First-principles data

With DFT (PBEsol), we obtain for rhombohedral Be$_{2}$Zn$_{3}$S$_{5}$ (R3m) (under 2.5 GPa pressure) a hole eff. mass (directional harmonic avg.) of 0.488 m₀.
Calculations on rhombohedral Pb$_{3}$Sn$_{2}$S$_{2}$Te$_{3}$ (R3m) with DFT (r2SCAN) yield a hole eff. mass (directional harmonic avg.) of 0.216 m₀.
Calculations on orthorhombic SnO (tin monoxide) (Pmn2$_{1}$) with TASK yield a hole eff. mass (directional harmonic avg.) of 0.736 m₀.
With rVV10, we obtain for monoclinic C$_{2}$N$_{4}$O$_{4}$S$_{3}$ (C2/c) (under 3 GPa pressure) a hole eff. mass (directional harmonic avg.) of 2.249 m₀.
With r²SCAN+rVV10, we obtain for trigonal PbMg$_{7}$S$_{6}$Se$_{2}$ (P3m1) (at the lattice parameters of CdMg$_{7}$S$_{6}$Se$_{2}$) a hole eff. mass (directional harmonic avg.) of 3.453 m₀.
Calculations on trigonal Sn$_{2}$Pb$_{2}$SSe$_{3}$ (P3m1) with SOGGA11 yield a hole eff. mass (directional harmonic avg.) of 0.207 m₀.
Calculations on monoclinic C$_{6}$H$_{4}$Br$_{2}$O$_{2}$Se (Pc) (under 1 GPa pressure) with DFT (LDA) (remark: doubtful) yield a hole eff. mass (directional harmonic avg.) of 4.126 m₀.
Calculations on monoclinic Ba$_{2}$BiTaO$_{6}$ (ε_[010] = -3%, uniaxial) with DFT (PBEsol) (remark: doubtful) yield a hole eff. mass (directional harmonic avg.) of 0.431 m₀.
Calculations on rhombohedral In$_{2}$Ga$_{5}$PAs$_{6}$ (R3m) with DFT (r2SCAN) yield a hole eff. mass (directional harmonic avg.) of 0.130 m₀.
With PBEsol+D3, we obtain for tetragonal CdZnGeSe$_{4}$ (I-4) (biaxially strained by -1.5% in the (001) plane) (remark: doubtful) a hole eff. mass (directional harmonic avg.) of 0.565 m₀.
Calculations on tetragonal CaIn$_{2}$Se$_{4}$ (P-42m) with mTASK (remark: doubtful) yield a hole eff. mass (directional harmonic avg.) of 1.772 m₀.
Calculations on monoclinic Mg$_{2}$SnSi$_{2}$O$_{8}$ (C2/m) (at the lattice parameters of Mg$_{2}$SnGe$_{2}$O$_{8}$) with DFT (r2SCAN) (remark: doubtful) yield a hole eff. mass (directional harmonic avg.) of 2.685 m₀.
With AM05, we obtain for Pb6SSeTe4 (Cm) (remark: doubtful) a hole eff. mass (directional harmonic avg.) of 0.215 m₀.
With r²SCAN+D3(BJ)-ATM, we obtain for monoclinic C$_{2}$N$_{2}$O$_{6}$S$_{2}$ (C2/c) (remark: doubtful) a hole eff. mass (directional harmonic avg.) of 7.021 m₀.
Calculations on orthorhombic CO$_{2}$ (carbon dioxide) (Pnma) with r²SCAN+rVV10 yield a hole eff. mass (directional harmonic avg.) of 4.148 m₀.
Calculations on trigonal Cd$_{3}$Hg$_{2}$ZnSe$_{6}$ (P3m1) with TASK yield a hole eff. mass (directional harmonic avg.) of 0.283 m₀.
Calculations on trigonal MgV$_{2}$O$_{6}$ (magnesium metavanadate) (P-31m) with DFT (r2SCAN) yield a hole eff. mass (directional harmonic avg.) of 1.368 m₀.
With DFT (r2SCAN), we obtain for rhombohedral CaSiBr$_{6}$ (R-3) (remark: doubtful) a hole eff. mass (directional harmonic avg.) of 2.540 m₀.
With rVV10, we obtain for triclinic C$_{4}$H$_{5}$N$_{3}$O$_{5}$ (P-1) ((001) plane strained biaxially by -3.6%, remaining dimensions unchanged) (remark: doubtful) a hole eff. mass (directional harmonic avg.) of 3.735 m₀.
Calculations on orthorhombic K$_{4}$Au$_{2}$PBi (Amm2) (+2% strain along [100], no Poisson relaxation) with LMBJ (remark: doubtful) yield a hole eff. mass (directional harmonic avg.) of 1.925 m₀.
With DFT (r2SCAN), we obtain for orthorhombic SnGeO$_{4}$ (Cmmm) (biaxially strained by -2.4% in the (100) plane) a hole eff. mass (directional harmonic avg.) of 1.308 m₀, a ΔE vs. the undeformed cell of 23.35 meV per atom and a half-trace of the in-plane stress tensor (compression negative) of -14.75 GPa.
Calculations on BeZn3Cd6S2Te8 (P1) with DFT (r2SCAN) yield a hole eff. mass (directional harmonic avg.) of 0.449 m₀.
With mBJ, we obtain for tetragonal Hf$_{2}$ZrSiSe$_{8}$ (P-42m) (remark: doubtful) a hole eff. mass (directional harmonic avg.) of 0.578 m₀.
Calculations on orthorhombic LaHfNO$_{2}$ (Pmma) with DFT (r2SCAN) yield a hole eff. mass (directional harmonic avg.) of 0.637 m₀.